DFT results

According to PBEsol, a neutral W-on-Te antisite (WTe) (site 2 of 3) in ordered W0.5Mo0.5Se0.5Te1.5 in No. 156 (supercell of 24 atoms) (remark: doubtful) has a net spin moment of the cell of 0.000 μB.
At the r2SCAN level, As substituting for S in MnS in R-3m (1 in 14) (remark: doubtful) shows a net spin moment of the cell of 0.324 μB and a largest spin moment on one atom of 4.293 μB.
At the PBE+U level, an Al dopant on a Cr site (AlCr) in a sheet of GeCrTe3 (25% Al-doped) shows a net spin moment of the cell of 9 μB and a largest spin moment on one atom of 3.577 μB.
According to PBEsol, a Li dopant on a Mg site (LiMg) (site 3 of 5) in ordered Mg0.875Zn0.125O in No. 10 (14.3% Li-doped) has a net spin moment of the cell of 0.996 μB and a largest spin moment on one atom of 0.180 μB.
According to PW91, Ga substituting for Zn in ZnAl2O4 in I41/amd (1 in 4) (remark: doubtful) has a net spin moment of the cell of 0.208 μB and a largest spin moment on one atom of 0.075 μB.
According to PBEsol, V substituting for Cd in CdHgSTe in P3m1 (under +0.8% of biaxial strain in the (0001) plane (on the ordered crystal's own axes), 11.1% V) (remark: doubtful: the moment doesn't fit the electron count, so bands are partly filled on this k-mesh) has a net spin moment of the cell of 2.25 μB and a largest spin moment on one atom of 1.670 μB.
At the PBEsol level, a neutral Zn vacancy in ZnSnN2 in R3m (28-atom cell) (remark: doubtful: the moment doesn't fit the electron count, so bands are partly filled on this k-mesh) shows a net spin moment of the cell of 1.63 μB and a largest spin moment on one atom of 0.297 μB.
According to r2SCAN+D3(BJ), a Bi dopant on a S site (BiS) (site 2 of 2) in Mg3S2Se in No. 156 (sublattice concentration 1/8) (remark: doubtful: the moment doesn't fit the electron count, so bands are partly filled on this k-mesh) has a net spin moment of the cell of 0.778 μB and a largest spin moment on one atom of 0.396 μB.
According to LDA, a Fe dopant on an In site (FeIn) (site 5 of 5) in ordered InAs0.8Sb0.2 in No. 160 (6.67% Fe-doped) (remark: doubtful: the moment doesn't fit the electron count, so bands are partly filled on this k-mesh) has a net spin moment of the cell of 4.309 μB and a largest spin moment on one atom of 3.196 μB.
At the LDA level, neutral interstitial P (P_{i}) in ordered In0.5Al0.5As0.5P0.5 in No. 156 (supercell of 36 atoms) (remark: doubtful) shows a net spin moment of the cell of 0.000 μB and a largest spin moment on one atom of 0.000 μB.
According to revTPSS, a N dopant on an O site (NO) in ferroelectric LiTaO3 in No. 161 (8.33% N-doped) has a net spin moment of the cell of 1 μB and a largest spin moment on one atom of 0.523 μB.
At the PBE level, a neutral Hf vacancy (VHf) (4-fold site) in ordered HfSn0.5Si0.5O4 in No. 119 (supercell of 48 atoms) shows a net spin moment of the cell of 4 μB and a largest spin moment on one atom of 0.348 μB.
At the r2SCAN level, Fe substituting for Mo in a sheet of MoSe2 (25% Fe) shows a net spin moment of the cell of 2 μB and a largest spin moment on one atom of 2.601 μB.
At the PBE level, a neutral Fe vacancy (VFe) (site 2 of 2) in SrFe2P4O14 in No. 2 (supercell of 42 atoms) (remark: not the ground state; doubtful) shows a net spin moment of the cell of 9.992 μB.
At the PBE+D2 level, a neutral Li interstitial in beta-Si3N4 in P63/m (28-atom cell) (remark: doubtful) shows a net spin moment of the cell of 0.062 μB and a largest spin moment on one atom of 0.001 μB.
According to PBE, Zr substituting for La (site 4 of 5) in La5YO9 in P3m1 (1 in 15) (remark: doubtful: the moment doesn't fit the electron count, so bands are partly filled on this k-mesh) has a net spin moment of the cell of 0.750 μB and a largest spin moment on one atom of 0.059 μB.
At the PBEsol level, a S dopant on a F site (SF) in SrHF in No. 119 ((001)-oriented, in-plane biaxial strain of +0.75%, 1 of 8 sites doped) shows a net spin moment of the cell of 1 μB and a largest spin moment on one atom of 0.338 μB.
At the r2SCAN+D4 level, a Te dopant on a Cl site (TeCl) in cubic antiperovskite Na3OCl (sublattice concentration 1/8) shows a net spin moment of the cell of 1 μB and a largest spin moment on one atom of 0.208 μB.
According to HSE03, Nb substituting for Sn (next to 6 Se) in Sn2SSe3 in P-3m1 (25% Nb) (remark: doubtful) has a net spin moment of the cell of 0.120 μB and a largest spin moment on one atom of 0.121 μB.
According to r2SCAN, a neutral Al-on-As antisite (next to 1 Ga and 3 In) in In2GaAlAs4 in R3m (32-atom cell) (remark: doubtful) has a net spin moment of the cell of 0.213 μB and a largest spin moment on one atom of 0.015 μB.
According to PBEsol, a neutral Ti vacancy (VTi) in tetragonal Zn2TiO4 (supercell of 28 atoms) has a net spin moment of the cell of 3.999 μB and a largest spin moment on one atom of 0.581 μB.
According to optB86b-vdW, neutral interstitial W (W_{i}) in ordered W0.25Mo0.75S2 in No. 187 (supercell of 48 atoms) (remark: doubtful: the moment doesn't fit the electron count, so bands are partly filled on this k-mesh) has a net spin moment of the cell of 1.503 μB and a largest spin moment on one atom of 1.241 μB.
At the PBE level, a C dopant on a N site (CN) (site 2 of 3) in ScAl5N6 in No. 155 (8.33% C-doped) (remark: doubtful: the moment doesn't fit the electron count, so bands are partly filled on this k-mesh) shows a net spin moment of the cell of 0.715 μB and a largest spin moment on one atom of 0.106 μB.
According to PBEsol+D3(BJ), a Cd dopant on a Ga site (CdGa) (site 1 of 2) in GaSe in No. 187 (sublattice concentration 1/16) (remark: doubtful: the moment doesn't fit the electron count, so bands are partly filled on this k-mesh) has a net spin moment of the cell of 0.547 μB and a largest spin moment on one atom of 0.047 μB.